TASK on r2SCAN geometries predicts that Nb-doped MgZnO₂ (Pmc2₁), 12.5% Nb_Mg, 2.6×10²¹ cm⁻³ (long-range-ordered alloy, regularly spaced neutral dopants, constrained to the pristine r2SCAN cell, no SO coupling) (remark: not checked against measurements) has a centroid of the majority-spin Nb d resonance in the conduction band, measured from the valence band maximum of 5.88 eV, a bottom of the majority-spin Nb d level in the conduction band, above the valence band edge of 5.50 eV, an E_top − E_VBM of the majority-spin Nb d resonance in the conduction band of 7.19 eV, a percent occupancy of the majority-spin Nb d resonant level in the conduction band of 0.0 % and a localisation on the Nb atom of the majority-spin Nb d band in the conduction band of 62 %.